Relaxed structures from a DFT study of Cd on Ga's site at the Ga core of the 30° Shockley partial in GaAs (F-43m)

They can include metastable forms and reference structures, such as a clean host or a free molecule. Learned potentials proposed many of the starting structures, and made any amorphous part.

The defect in the perfect supercell (As288CdGa287, charge -1), relaxed in r2SCAN:
576
Lattice="20.8284 -19.6372 0 20.8284 19.6372 0 0 0 16.0337" pbc="T T T"
As 20.826 -17.184 0
Ga 23.139 -16.366 0.001
As 16.199 -13.905 0.001
As 23.138 -13.911 0.001
Ga 18.513 -13.089 0.001
Ga 25.452 -13.094 0.001
As 11.571 -10.634 0
As 18.512 -10.635 0.001
As 25.449 -10.64 0.002
Ga 13.884 -9.816 0
Ga 20.826 -9.818 0
Ga 27.765 -9.82 -0.001
As 13.884 -7.362 0
As 20.823 -7.364 0
As 27.736 -7.366 0.017
Ga 9.257 -6.543 0
Ga 16.198 -6.544 0
Ga 23.138 -6.547 0
As 9.257 -4.089 0
As 16.2 -4.09 0
As 23.144 -4.092 0
Ga 4.625 -3.272 0
Ga 11.571 -3.27 0
Ga 18.515 -3.274 0
Ga 25.462 -3.277 -0.001
As 4.627 -0.818 0
As 11.571 -0.817 0
As 18.516 -0.82 -0.001
As 25.46 -0.82 0
As 32.389 -0.785 0.017
As 39.341 -0.82 -0.001
Ga 6.941 0.001 0
Ga 13.886 0.003 0
Ga 20.831 -0.001 -0.001
Ga 27.776 -0.003 -0.001
Ga 34.712 0.006 -0.001
As 6.942 2.454 0
As 13.886 2.456 -0.001
As 20.831 2.453 -0.001
As 27.773 2.454 0
As 34.714 2.462 0.002
Ga 9.257 3.276 0.001
Ga 16.202 3.274 -0.002
Ga 23.145 3.272 -0.001
Ga 30.085 3.278 0
Ga 37.027 3.277 0.001
As 9.258 5.727 -0.001
As 16.201 5.724 -0.001
As 23.144 5.726 -0.001
As 30.084 5.733 0
Ga 18.514 6.547 0
Ga 25.458 6.546 0
Ga 32.399 6.549 0
Ga 11.573 6.559 -0.001
As 18.514 9 -0.001
As 25.458 9.001 0
Ga 13.906 9.815 0.03
Ga 20.826 9.819 0
Ga 27.77 9.821 0
As 20.831 12.273 -0.001
As 27.772 12.275 0
Ga 16.208 13.072 0.03
Ga 23.142 13.09 -0.001
As 23.141 15.545 0
Ga 18.5 16.357 -0.001
Ga 20.824 19.634 0.001
As 13.945 12.23 0.091
Ga 19.668 -16.366 2.004
As 19.668 -13.91 2.005
As 26.614 -13.909 2.004
Ga 15.041 -13.088 2.005
Ga 21.982 -13.093 2.005
As 15.041 -10.634 2.005
As 21.98 -10.638 2.006
As 28.93 -10.635 2.002
Ga 10.413 -9.816 2.004
Ga 17.355 -9.817 2.005
Ga 24.295 -9.82 2.006
As 10.414 -7.362 2.003
As 17.354 -7.363 2.004
As 24.282 -7.366 2.011
As 31.248 -7.36 1.993
Ga 33.583 -6.565 2.015
Ga 12.727 -6.543 2.004
Ga 19.669 -6.546 2.005
Ga 26.593 -6.549 2.014
As 5.785 -4.09 2.004
As 12.728 -4.089 2.004
As 19.672 -4.092 2.004
As 26.615 -4.092 2.006
As 33.554 -4.099 1.993
Ga 8.098 -3.271 2.004
Ga 15.043 -3.271 2.004
Ga 21.988 -3.275 2.004
Ga 28.937 -3.279 1.995
Ga 35.866 -3.282 1.996
As 1.157 -0.818 2.005
As 8.099 -0.817 2.004
As 15.043 -0.817 2.004
As 21.988 -0.82 2.003
As 28.929 -0.82 2.006
As 35.869 -0.822 2.002
Ga 3.47 0.001 2.005
Ga 10.414 0.002 2.004
Ga 17.359 -0.001 2.003
Ga 24.303 -0.002 2.003
Ga 31.237 0.02 2.014
Ga 38.181 -0.004 2.002
As 3.471 2.455 2.005
As 10.415 2.454 2.005
As 17.359 2.451 2.003
As 24.302 2.453 2.003
As 31.238 2.472 2.011
As 38.183 2.453 2.004
Ga 5.785 3.275 2.004
Ga 12.729 3.276 2.004
Ga 19.673 3.272 2.003
Ga 26.617 3.272 2.004
Ga 33.556 3.277 2.006
As 12.73 5.727 2.003
As 19.674 5.726 2.003
As 26.615 5.727 2.004
As 33.556 5.733 2.006
Ga 8.101 6.55 2.002
Ga 15.053 6.527 2.016
Ga 21.987 6.545 2.004
Ga 28.928 6.549 2.004
As 15.057 8.968 2.021
As 21.988 8.999 2.003
As 28.928 9.004 2.004
Ga 10.42 9.825 1.996
Ga 17.361 9.815 2.009
Ga 24.3 9.819 2.004
As 17.391 12.27 2.021
As 24.303 12.273 2.003
Ga 19.691 13.088 2.016
Ga 26.614 13.093 2.003
As 19.672 15.544 2.003
Ga 21.982 16.363 2.004
As 20.826 -17.183 4.008
Ga 23.14 -16.364 4.009
As 16.197 -13.91 4.009
As 23.141 -13.91 4.009
Ga 18.511 -13.092 4.009
Ga 25.457 -13.09 4.008
As 11.57 -10.633 4.009
As 18.51 -10.637 4.009
As 25.457 -10.636 4.009
Ga 13.884 -9.816 4.009
Ga 20.825 -9.819 4.01
Ga 27.774 -9.817 4.006
As 13.883 -7.362 4.008
As 20.82 -7.365 4.011
As 27.771 -7.363 4.007
Ga 30.093 -6.551 3.998
Ga 9.258 -6.543 4.008
Ga 16.197 -6.544 4.008
Ga 23.133 -6.547 4.014
As 9.257 -4.089 4.008
As 16.199 -4.09 4.008
As 23.143 -4.092 4.009
As 30.088 -4.094 4.005
As 37.026 -4.095 4.006
Ga 4.628 -3.271 4.009
Ga 11.571 -3.271 4.008
Ga 18.515 -3.275 4.007
Ga 25.46 -3.274 4.008
Ga 32.407 -3.279 3.998
As 4.629 -0.817 4.009
As 11.572 -0.817 4.009
As 18.516 -0.822 4.006
As 25.457 -0.819 4.009
As 32.398 -0.819 4.007
As 39.34 -0.821 4.008
Ga 6.942 0.003 4.009
Ga 13.886 0.001 4.008
Ga 20.831 -0.002 4.007
Ga 27.773 -0.003 4.008
Ga 34.712 -0.004 4.006
As 6.943 2.456 4.008
As 13.887 2.454 4.008
As 20.831 2.452 4.007
As 27.771 2.454 4.009
As 34.712 2.454 4.009
Ga 9.258 3.277 4.008
Ga 16.206 3.262 4.012
Ga 23.145 3.271 4.007
Ga 30.083 3.282 4.014
Ga 37.025 3.271 4.008
As 9.259 5.73 4.008
As 16.21 5.711 4.016
As 23.146 5.726 4.007
As 30.083 5.736 4.011
Ga 18.52 6.542 4.01
Ga 25.459 6.545 4.008
Ga 32.398 6.549 4.01
Ga 11.575 6.55 4.007
As 11.574 9.002 4.005
As 18.522 8.995 4.011
As 25.459 9 4.007
Ga 13.893 9.815 4.008
Ga 20.834 9.816 4.01
Ga 27.771 9.822 4.007
As 13.891 12.269 4.027
As 20.847 12.27 4.016
As 27.774 12.276 4.006
Ga 16.205 13.085 4.008
Ga 23.154 13.091 4.013
As 23.144 15.546 4.008
Ga 18.511 16.359 4.007
Ga 20.825 19.635 4.008
Ga 19.668 -16.366 6.013
As 19.669 -13.91 6.013
As 26.615 -13.908 6.013
Ga 15.04 -13.091 6.013
Ga 21.984 -13.092 6.013
As 15.039 -10.636 6.013
As 21.984 -10.637 6.013
As 28.931 -10.634 6.012
Ga 10.413 -9.815 6.013
Ga 17.353 -9.818 6.013
Ga 24.299 -9.818 6.013
As 10.414 -7.361 6.013
As 17.35 -7.363 6.013
As 24.298 -7.364 6.013
As 31.243 -7.362 6.012
Ga 33.563 -6.551 6.011
Ga 12.727 -6.543 6.013
Ga 19.663 -6.546 6.013
Ga 26.618 -6.548 6.012
As 5.787 -4.089 6.013
As 12.728 -4.09 6.013
As 19.67 -4.092 6.013
As 26.617 -4.092 6.012
As 33.555 -4.093 6.012
Ga 8.1 -3.27 6.013
Ga 15.042 -3.272 6.013
Ga 21.986 -3.273 6.013
Ga 28.936 -3.279 6.012
Ga 35.87 -3.28 6.012
As 1.156 -0.819 6.013
As 8.101 -0.816 6.013
As 15.044 -0.819 6.013
As 21.986 -0.819 6.013
As 28.93 -0.821 6.013
As 35.869 -0.822 6.013
Ga 3.469 0.001 6.013
Ga 10.415 0.003 6.013
Ga 17.361 -0.008 6.013
Ga 24.301 -0.001 6.013
Ga 31.245 -0.003 6.012
Ga 38.182 -0.004 6.013
As 17.364 2.442 6.013
As 3.471 2.455 6.013
As 10.416 2.457 6.013
As 24.3 2.454 6.013
As 31.241 2.455 6.013
As 38.183 2.453 6.013
Ga 5.785 3.275 6.013
Ga 12.731 3.275 6.013
Ga 19.676 3.268 6.013
Ga 26.615 3.272 6.013
Ga 33.555 3.272 6.013
As 12.731 5.728 6.012
As 19.678 5.721 6.013
As 26.614 5.728 6.013
As 33.555 5.728 6.013
Ga 8.102 6.55 6.013
Ga 15.048 6.541 6.012
Ga 21.991 6.542 6.013
Ga 28.925 6.554 6.013
As 15.048 8.993 6.012
As 21.993 8.996 6.013
As 28.927 9.007 6.013
Ga 10.421 9.821 6.012
Ga 17.361 9.816 6.012
Ga 24.305 9.818 6.013
As 17.366 12.271 6.012
As 24.314 12.272 6.013
Ga 19.677 13.088 6.013
Ga 26.622 13.094 6.013
As 19.672 15.544 6.013
Ga 21.984 16.363 6.013
As 20.826 -17.183 8.017
Ga 23.14 -16.364 8.017
As 16.197 -13.91 8.017
As 23.141 -13.91 8.017
Ga 18.511 -13.092 8.016
Ga 25.457 -13.09 8.017
As 11.57 -10.633 8.017
As 18.51 -10.637 8.016
As 25.457 -10.636 8.017
Ga 13.883 -9.816 8.017
Ga 20.825 -9.819 8.016
Ga 27.774 -9.817 8.018
As 13.883 -7.362 8.017
As 20.82 -7.365 8.014
As 27.771 -7.363 8.018
Ga 30.093 -6.551 8.026
Ga 9.258 -6.543 8.018
Ga 16.196 -6.544 8.018
Ga 23.133 -6.547 8.011
As 9.257 -4.089 8.017
As 16.199 -4.09 8.017
As 23.143 -4.092 8.016
As 30.088 -4.094 8.019
As 37.026 -4.095 8.019
Ga 4.628 -3.271 8.017
Ga 11.571 -3.271 8.017
Ga 18.515 -3.275 8.018
Ga 25.46 -3.274 8.017
Ga 32.407 -3.279 8.026
As 4.629 -0.817 8.017
As 11.572 -0.817 8.017
As 18.516 -0.822 8.019
As 25.457 -0.819 8.016
As 32.398 -0.819 8.018
As 39.34 -0.821 8.018
Ga 6.942 0.003 8.017
Ga 13.886 0.001 8.017
Ga 20.831 -0.002 8.018
Ga 27.773 -0.003 8.017
Ga 34.712 -0.004 8.019
As 6.943 2.456 8.017
As 13.887 2.454 8.017
As 20.831 2.452 8.018
As 27.771 2.454 8.016
As 34.712 2.454 8.017
Ga 9.258 3.277 8.017
Ga 16.206 3.262 8.013
Ga 23.145 3.271 8.018
Ga 30.083 3.282 8.012
Ga 37.025 3.271 8.017
As 9.259 5.73 8.017
As 16.21 5.71 8.009
As 23.145 5.726 8.018
As 30.083 5.736 8.014
Ga 18.52 6.542 8.015
Ga 25.459 6.545 8.018
Ga 32.398 6.549 8.016
Ga 11.575 6.55 8.018
As 11.574 9.002 8.019
As 18.522 8.995 8.014
As 25.459 9 8.018
Ga 13.893 9.815 8.016
Ga 20.834 9.816 8.015
Ga 27.771 9.822 8.018
As 13.89 12.27 7.997
As 20.847 12.27 8.009
As 27.774 12.276 8.019
Ga 16.205 13.085 8.016
Ga 23.154 13.091 8.013
As 23.144 15.546 8.017
Ga 18.511 16.359 8.018
Ga 20.825 19.635 8.017
Ga 19.668 -16.366 10.021
As 19.668 -13.911 10.021
As 26.614 -13.909 10.021
Ga 15.041 -13.088 10.02
Ga 21.982 -13.093 10.02
As 15.041 -10.634 10.021
As 21.98 -10.639 10.02
As 28.93 -10.635 10.023
Ga 10.413 -9.816 10.022
Ga 17.355 -9.817 10.021
Ga 24.295 -9.82 10.019
As 10.414 -7.362 10.022
As 17.354 -7.363 10.021
As 24.282 -7.366 10.014
As 31.248 -7.36 10.031
Ga 33.582 -6.564 10.008
Ga 12.727 -6.543 10.022
Ga 19.669 -6.546 10.021
Ga 26.593 -6.549 10.011
As 5.785 -4.09 10.022
As 12.728 -4.089 10.021
As 19.672 -4.092 10.021
As 26.615 -4.092 10.019
As 33.554 -4.099 10.031
Ga 8.099 -3.271 10.021
Ga 15.043 -3.271 10.022
Ga 21.988 -3.275 10.021
Ga 28.937 -3.279 10.03
Ga 35.866 -3.282 10.028
As 1.157 -0.818 10.021
As 8.099 -0.817 10.021
As 15.043 -0.817 10.022
As 21.988 -0.82 10.022
As 28.929 -0.819 10.019
As 35.868 -0.822 10.023
Ga 3.47 0.001 10.021
Ga 10.414 0.002 10.021
Ga 17.359 -0.001 10.022
Ga 24.304 -0.002 10.022
Ga 31.238 0.021 10.011
Ga 38.181 -0.004 10.023
As 3.471 2.455 10.021
As 10.414 2.454 10.021
As 17.359 2.451 10.022
As 24.302 2.453 10.022
As 31.238 2.472 10.014
As 38.183 2.453 10.021
Ga 5.785 3.275 10.021
Ga 12.729 3.276 10.021
Ga 19.673 3.272 10.022
Ga 26.617 3.272 10.021
Ga 33.556 3.278 10.02
As 12.73 5.727 10.022
As 19.674 5.726 10.022
As 26.615 5.727 10.022
As 33.556 5.733 10.02
Ga 8.101 6.55 10.023
Ga 15.053 6.527 10.009
Ga 21.987 6.545 10.022
Ga 28.928 6.549 10.021
As 15.057 8.968 10.004
As 21.988 8.999 10.022
As 28.928 9.004 10.022
Ga 10.42 9.825 10.028
Ga 17.361 9.815 10.015
Ga 24.3 9.819 10.022
As 17.392 12.27 10.004
As 24.303 12.273 10.023
Ga 19.692 13.088 10.009
Ga 26.614 13.093 10.022
As 19.672 15.544 10.022
Ga 21.983 16.364 10.021
As 13.946 12.23 11.931
As 20.826 -17.184 12.025
Ga 23.139 -16.366 12.024
As 16.199 -13.905 12.024
As 23.138 -13.912 12.024
Ga 18.513 -13.089 12.025
Ga 25.452 -13.094 12.024
As 11.571 -10.634 12.025
As 18.512 -10.635 12.025
As 25.449 -10.64 12.023
Ga 13.884 -9.816 12.025
Ga 20.826 -9.818 12.025
Ga 27.765 -9.82 12.026
As 13.884 -7.362 12.025
As 20.823 -7.364 12.025
As 27.736 -7.366 12.008
Ga 30.052 -6.564 12.033
Ga 9.257 -6.543 12.026
Ga 16.198 -6.544 12.025
Ga 23.138 -6.547 12.024
As 9.257 -4.089 12.026
As 16.2 -4.09 12.025
As 23.144 -4.092 12.025
As 30.095 -4.098 12.027
As 37.021 -4.1 12.032
Ga 4.625 -3.273 12.026
Ga 11.571 -3.27 12.026
Ga 18.515 -3.274 12.025
Ga 25.462 -3.277 12.026
Ga 32.405 -3.236 12.034
As 4.627 -0.818 12.025
As 11.571 -0.817 12.025
As 18.516 -0.82 12.026
As 25.46 -0.821 12.025
As 32.389 -0.785 12.008
As 39.341 -0.82 12.026
Ga 6.941 0.001 12.025
Ga 13.886 0.003 12.026
Ga 20.831 -0.001 12.026
Ga 27.777 -0.003 12.026
Ga 34.713 0.006 12.027
As 6.942 2.454 12.025
As 13.886 2.456 12.026
As 20.831 2.453 12.026
As 27.773 2.454 12.025
As 34.714 2.462 12.023
Ga 9.257 3.276 12.024
Ga 16.202 3.273 12.027
Ga 23.145 3.272 12.026
Ga 30.085 3.278 12.025
Ga 37.027 3.277 12.024
As 9.258 5.727 12.026
As 16.201 5.724 12.026
As 23.144 5.726 12.026
As 30.084 5.733 12.025
Ga 18.514 6.547 12.025
Ga 25.458 6.546 12.026
Ga 32.399 6.549 12.025
Ga 11.573 6.56 12.026
As 11.576 9.009 12.032
As 18.514 9 12.026
As 25.458 9.001 12.026
Ga 13.906 9.815 11.994
Ga 20.826 9.819 12.025
Ga 27.77 9.821 12.026
As 20.831 12.273 12.026
As 27.772 12.275 12.026
Ga 16.209 13.072 11.994
Ga 23.142 13.09 12.027
As 23.141 15.545 12.026
Ga 18.5 16.357 12.026
Ga 20.824 19.634 12.024
Ga 19.675 -16.356 14.03
As 19.672 -13.903 14.03
As 26.6 -13.923 14.03
Ga 15.041 -13.089 14.03
Ga 21.985 -13.089 14.03
As 28.904 -10.667 14.029
As 15.041 -10.634 14.03
As 21.983 -10.635 14.03
Ga 10.414 -9.816 14.03
Ga 17.355 -9.817 14.03
Ga 24.298 -9.818 14.029
Ga 31.205 -9.821 14.029
As 10.414 -7.362 14.03
As 17.354 -7.363 14.03
As 24.292 -7.364 14.029
As 31.123 -7.406 14.029
Ga 26.609 -6.55 14.029
Ga 12.728 -6.543 14.03
Ga 19.669 -6.546 14.029
Cd 33.553 -6.545 14.028
As 5.785 -4.09 14.03
As 12.728 -4.089 14.03
As 19.672 -4.092 14.03
As 26.618 -4.093 14.029
As 33.556 -3.967 14.029
Ga 8.098 -3.27 14.03
Ga 15.043 -3.271 14.03
Ga 21.988 -3.275 14.029
Ga 28.939 -3.28 14.029
Ga 35.859 -3.238 14.029
As 1.153 -0.822 14.03
As 8.1 -0.817 14.03
As 15.043 -0.817 14.03
As 21.988 -0.82 14.029
As 28.932 -0.821 14.029
As 35.891 -0.786 14.03
Ga 3.465 -0.004 14.03
Ga 10.414 0.004 14.029
Ga 17.359 -0.001 14.029
Ga 24.304 -0.002 14.029
Ga 31.245 0.007 14.03
Ga 38.195 0.019 14.03
As 3.464 2.449 14.03
As 10.415 2.457 14.03
As 17.36 2.451 14.029
As 24.302 2.453 14.029
As 31.24 2.463 14.029
As 38.192 2.471 14.03
Ga 5.777 3.264 14.029
Ga 12.729 3.28 14.029
Ga 19.673 3.273 14.029
Ga 26.617 3.272 14.029
Ga 33.556 3.276 14.03
As 12.729 5.732 14.029
As 19.672 5.727 14.029
As 26.615 5.728 14.03
As 33.556 5.731 14.03
Ga 8.084 6.529 14.029
Ga 21.986 6.546 14.029
Ga 28.928 6.55 14.03
Ga 15.044 6.557 14.029
As 15.037 9.006 14.029
As 21.986 9 14.03
As 28.928 9.004 14.03
Ga 17.349 9.823 14.029
Ga 24.299 9.819 14.03
As 17.349 12.275 14.029
As 24.302 12.273 14.03
Ga 19.659 13.086 14.029
Ga 26.614 13.093 14.03
As 19.666 15.542 14.03
Ga 21.977 16.36 14.03
Ga 30.052 -6.564 16.025
As 30.095 -4.099 16.031
As 37.021 -4.099 16.026
Ga 32.406 -3.236 16.024
As 11.576 9.008 16.026
